| Formula | System | Theory | Si(central)–Ge(leaving) Wiberg index | IAO partial charge of the central Si [e] | Leaving Ge atom charge (IAO) [e] | WBI(Si–F, new bond) |
|---|---|---|---|---|---|---|
| SiH₂(GeH₃)-GeH₃ + F⁻ in water, first intermediate of Si-Ge bond cleavage (cluster model of SiGe) | 4 further explicit waters, etchant at 1 mol/L, associative path; at this point: adduct | ωB97M-V/SMD//B3LYP-D4 | 0.95 | 0.63 | 0.16 | 0.33 |
| first intermediate in the aqueous cleavage of the Si-Ge bond of SiH-Ge at a corner of a ten-atom cage cut from silicon and capped with H, as on a (111) face, with Si elsewhere (a cluster model of SiGe) by F⁻ | 3 further explicit waters, etchant at 1 mol/L, associative path; at this point: adduct | ωB97M-V/SMD//B3LYP-D4 | 0.71 | 0.42 | -0.12 | 0.29 |